DFT results

| Formula | Space group | System | Method | DOS within ~0.2 eV of E<sub>F</sub> [states/eV per atom] |
|---|---|---|---|---|
| Nb<sub>2</sub>PtS<sub>4</sub>Se<sub>2</sub> | No. 12 | 2D sheet, number of layers: 2 | SOGGA | 0.186 |